DFT results

Calculations on the nitrogen-on-oxygen substitutional defect in InGaZnO4 (amorphous) (at the oxygen site whose three bonds to indium measured 2.05, 2.06 and 2.12 Å before defect formation) with DD-PBE0 (remark: a learned potential made the glass; not checked against measurements, and a related check on crystals missed; a single hole may be bound too weakly; one site in one model) yield a (0/-) acceptor level below the conduction band of 0.97 eV and a (0/-) acceptor level above the valence band of 2.38 eV.